reaction Cu(P(CH3)3)(acac)* → Cu(acac)* + P(CH3)3* on Al-terminated θ-CuAl2(001) precovered with 16.4 H per nm², 1.83 nm² cell, acac: acetylacetonate
functional: optB88-vdW//rev-vdW-DF2
remark: the same calculation in rev-vdW-DF2 missed its lab check on clean surfaces' barriers; the saddle has no imaginary mode on a rigid slab; the surface itself rearranges; the layer rearranges into a higher form than its reference, and a lower one may exist; may include a further rebuilding of the surface; the clean surface's value is doubtful
energy of the transition state less that on the clean surface, both relative to the gas: 2.06 eV

non-crystalline Al₂O₃ on the (-201) plane of beta-phase Ga₂O₃, Al atom (bonded to 5 O at 1.76 to 2.04 Å; 3.2 Å from the defect's centre; 3.8 Å into the amorphous Al2O3 from the interface) at an O vacancy (charge +2; 1.9 Å into the amorphous Al2O3 from the interface) in a stack
functional: HSE06 ΔSCF
remark: atoms' shifts narrowly missed their lab check; one small model of the interface; the glass has partly ordered; the frozen core made Al's shifts 12% off in test molecules
core-level Al 2p binding-energy shift (relative to the same atom without the defect): 1.49 eV